Simulation summary

Compound	Case	Method	Remark	Lower limit of log10 of the uptake rate on oxidized Ru over that on SiO2 at 150 °C	Lower limit of log10 of the uptake rate on oxidized Ru over that on SiO2 at 250 °C	log10 of the oxidized-Ru/SiO2 uptake rate ratio, upper limit, at 150 °C	log10 of the oxidized-Ru/SiO2 uptake rate ratio, upper limit, at 250 °C
disordered RuO2 layer on Ru(0001), with 3.8 OH per nm² (a model of ruthenium's native oxide) versus amorphous SiO2 with 4.1 OH per nm²	initial uptake of tricarbonyl(trimethylenemethane)ruthenium after the inhibitor (dimethylamino)trimethylsilane (100 Pa; a full layer wherever it stays), precursor supplied at 10 Pa	transition-state theory on r2SCAN+rVV10 (no better than guessing on published processes)	this method missed its lab check on sticking probabilities; first steps on ideal surfaces, not a film's selectivity; one patch of a glass that a learned potential made; the limits are for a further step that takes 1 s or no time; the reference surface relaxed to a lower form; the slab has a lower form; this approach missed its lab check on selectivity; uptake on SiO2 is rough; uptake on oxidised Ru is rough	9.6	7.8	13.2	12.7